First-principles data

GGA-PBEsol gives NiSi in Pnma, no. 62 (structure type: MnP, cell edges: b < a < c, loading: [010] compression, stress state: uniaxial) (remark: not checked against measurements; not well converged with the k-mesh, so an early peak may not be real) an ideal compressive strength (first peak of the true stress) of 2.81 GPa and an engineering compressive strain at the peak stress of 4.5 %.
RPBE predicts that HfO2 in P2_1/c, no. 14 (baddeleyite-type, a < b < c setting, β = 100°, [010] compression with zero transverse and shear stresses) (remark: not checked against measurements; in r2SCAN an instability sets in before the peak; the crystal gives way abruptly) has an ideal compressive strength (first peak of the true stress) of 17.1 GPa and an engineering compressive strain at the peak stress of 7 %.
GGA-PBEsol gives Al2O3 in R-3c, no. 167 (corundum structure, uniaxial compression along [2-1-10], all other stress components relaxed) (remark: not checked against measurements) an ideal compressive strength (first peak of the true stress) of 41.7 GPa and an engineering compressive strain at the peak stress of 13 %.
RPBE gives GaAs in F-43m (in compression along [110], other stresses relaxed) (remark: not checked against measurements; in r2SCAN an instability sets in before the peak) an ideal compressive strength (first peak of the true stress) of 20.5 GPa and an engineering compressive strain at the peak stress of 16 %.
GGA-PBEsol predicts that MoSi2 in I4/mmm, no. 139 (C11b, compression ∥ [110], all other σij = 0) (remark: not checked against measurements; in r2SCAN an instability sets in before the peak) has an ideal compressive strength (first peak of the true stress) of 90.1 GPa and an engineering compressive strain at the peak stress of 17.2 %.
RPBE predicts that Cu in Fm-3m, no. 225 (compressed along the [111] axis, cell otherwise free to relax) (remark: not checked against measurements; in r2SCAN an instability sets in before the peak) has an ideal compressive strength (first peak of the true stress) of 24.1 GPa and an engineering compressive strain at the peak stress of 16 %.
RPBE gives Al in Fm-3m, no. 225 (compressed along the [110] axis, cell otherwise free to relax) (remark: not checked against measurements; in r2SCAN an instability sets in before the peak; the crystal gives way abruptly) an ideal compressive strength (first peak of the true stress) of 92.8 GPa and an engineering compressive strain at the peak stress of 24 %.
HSE06 on r²SCAN geometries predicts that InP in F-43m, no. 216 (compressed along the [111] axis, cell otherwise free to relax) (remark: not checked against measurements) has an ideal compressive strength (estimated at r2SCAN's peak strain) of 19.5 GPa.
GGA-PBEsol gives Ga2O3 in C2/m (β-gallia-type structure, axes b < c < a, β = 104°, in compression along [100], other stresses relaxed) (remark: not checked against measurements) an ideal compressive strength (first peak of the true stress) of 7.72 GPa and an engineering compressive strain at the peak stress of 8.5 %.
r2SCAN meta-GGA gives SiO2 in P3121 (α-quartz structure, in compression along [2-1-10], other stresses relaxed) (remark: not checked against measurements) an ideal compressive strength (first peak of the true stress) of 14.2 GPa, an engineering compressive strain at the peak stress of 18 % and a ratio of the ideal strength to the Young's modulus of 0.188.
HSE06 on r²SCAN geometries predicts that SiC in P6_3mc, no. 186 (polytype 4H, unconfined compression, loading axis [2-1-10]) (remark: not checked against measurements; in r2SCAN an instability sets in before the peak) has an ideal compressive strength (estimated at r2SCAN's peak strain) of 159.8 GPa.
RPBE gives GaN in P6_3mc, no. 186 (wurtzite phase, under uniaxial compressive stress in the [0001] direction) (remark: not checked against measurements) an ideal compressive strength (first peak of the true stress) of 30.3 GPa and an engineering compressive strain at the peak stress of 13.3 %.